{"compound": "BaClBr", "space_group": "No. 166", "method": "DFT-HSE06", "remark": "without LO-TO splitting", "highest-frequency Γ mode without LO–TO splitting [cm-1]": 153}
{"compound": "In4NAs3", "space_group": "No. 38", "system": "with the lattice vectors of In4NP3", "method": "DFT-r2SCAN", "remark": "without LO-TO splitting", "highest-frequency Γ mode without LO–TO splitting [cm-1]": 487}
{"compound": "GaAl5P5As", "space_group": "No. 8", "system": "ε_biax = +2% in the (001) plane", "method": "DFT-r2SCAN", "V/N [Å3/atom]": 22}
{"compound": "Ba4BiSb3O10", "space_group": "No. 1", "method": "DFT-PBEsol", "lowest zone-center optical phonon frequency (negative if imaginary) [cm-1]": 37.66, "average ε∞": 5.222, "mean long-wavelength refractive index": 2.285}
{"compound": "CaAl2Ga4", "space_group": "I4/mmm", "system": "on the lattice of CaMg2Ga4", "method": "DFT-PBEsol", "density of states N(E) averaged over approximately EF ± 0.2 eV [states/eV per atom]": 0.451}
{"compound": "Zr2SnS2Se4", "space_group": "P3m1", "system": "-1.2% uniaxial strain along [11-20]", "method": "HISS", "calculated energy gap [eV]": 1.1}
{"compound": "WMo2Pt", "space_group": "No. 131", "method": "DFT-PBEsol", "V/N [Å3/atom]": 15}
{"compound": "Pd2AuSn2", "space_group": "No. 164", "method": "BEEF-vdW", "remark": "without LO-TO splitting", "highest-frequency Γ mode without LO–TO splitting [cm-1]": 159}